Simulation summary

1. WFeCoSi in F-43m: optB88-vdW lowest optical phonon at the zone centre (negative if imaginary) 174.9 cm⁻¹